SrCa2O3 [P-3m1], at 300 K
functional: r2SCAN
frequency below which heat is carried in 100 nm grains (50%): 131 cm-1
frequency below which heat is carried in 100 nm grains (90%): 293 cm-1

HoPdSn [Pnma]
functional: r2SCAN
resistivity rise at 300 K: 0.34 % per K
resistivity at 77 K: 7.8 μΩ cm
resistivity of 8nm wire along best of three axes at 300 K: 44 μΩ cm
current weighted mean free path at 300 K: 5.9 nm
Drude lifetime at 300 K: 8.9 fs
electronic thermal conductivity by Wiedemann Franz at 300 K: 20 W/(m K)

La3ONS2 [C2/m], at 600 K
functional: r2SCAN
lattice thermal conductivity: 2.4 W/(m K)
isotopically pure lattice thermal conductivity: 2.4 W/(m K)
lattice thermal conductivity in 100 nm grains: 1.9 W/(m K)
lattice thermal diffusivity: 1.4 mm²/s
isochoric heat capacity: 1.74 MJ/(m³ K)
heat capacity weighted anharmonic linewidth percent of frequency: 3.9

BaAl2Sb2O7 [R32], holes
functional: r²SCAN + SOC
Seebeck coefficient at 900 K (doping 1e+18 per cm³): 792 μV/K
Seebeck coefficient at 900 K (doping 1e+19 per cm³): 594 μV/K
Seebeck coefficient at 900 K (doping 1e+20 per cm³): 396 μV/K
Seebeck coefficient at 900 K (doping 1e+21 per cm³): 209 μV/K

BaAgVS4 [P2_1/m], electrons
functional: r²SCAN + SOC
remark: The undoped crystal's own electrons and holes change the coefficient by 10 μV/K or more up to 10¹⁸ per cm³ at 900 K, and the second set's often at heavier doping and lower temperature too. Those values hang on the gap, and on giving electrons and holes the same relaxation time. r2SCAN usually makes a gap too narrow. HSE06 gives these bands a gap of 1.83 eV
highest power factor over relaxation time (300 K): 6.7 ×10¹⁰ W/(m K² s)
highest power factor over relaxation time (600 K): 16 ×10¹⁰ W/(m K² s)
highest power factor over relaxation time (900 K): 20 ×10¹⁰ W/(m K² s)

Li2NbO3 [C2/m], electrons
functional: HSE06 + SOC
Seebeck coefficient at 900 K (doping 1e+18 per cm³): -761 μV/K
Seebeck coefficient at 900 K (doping 1e+19 per cm³): -564 μV/K
Seebeck coefficient at 900 K (doping 1e+20 per cm³): -366 μV/K
Seebeck coefficient at 900 K (doping 1e+21 per cm³): -171 μV/K

Sn2S3 (ditin trisulfide) [P2_1/m], at 300 K
functional: r²SCAN+rVV10
cubic forces at classical thermal displacements percent of harmonic: 18
four phonon percent of heat carrying phonons scattering: 9
tunnelling percent of conductivity: 7

ScTeS [Cmcm]
functional: r2SCAN
superconducting temperature at other mu star (0.10): 0.15 K
superconducting temperature at other mu star (0.16): 0.00 K

bytízite (Cu3SbSe3)
functional: r2SCAN
rms displacement at 298 K (Cu, a): 0.143 Å
rms displacement at 298 K (Cu, b): 0.140 Å
rms displacement at 298 K (Cu, c): 0.191 Å
rms displacement at 298 K (Sb, a): 0.110 Å
rms displacement at 298 K (Sb, b): 0.118 Å
rms displacement at 298 K (Sb, c): 0.138 Å

wurtz-stannite Ag2CdSiS4, Si 2p3/2 core level
functional: HSE06
binding energy from the valence band top: 100.34 eV

(NH4)2SrFe(CN)6·2H2O [C2/c], holes
functional: HSE06 + SOC
remark: The holes are so heavy that they may hop rather than move in bands, which the calculation assumes
Seebeck coefficient at 900 K (doping 1e+18 per cm³): 824 μV/K
Seebeck coefficient at 900 K (doping 1e+19 per cm³): 626 μV/K
Seebeck coefficient at 900 K (doping 1e+20 per cm³): 427 μV/K
Seebeck coefficient at 900 K (doping 1e+21 per cm³): 228 μV/K

SmCoC2 [Amm2]
functional: r2SCAN
resistivity rise at 300 K: 0.44 % per K
resistivity at 77 K: 5.5 μΩ cm
resistivity of 8nm wire along best of three axes at 300 K: 83 μΩ cm
current weighted mean free path at 300 K: 5.6 nm
Drude lifetime at 300 K: 19 fs
electronic thermal conductivity by Wiedemann Franz at 300 K: 12 W/(m K)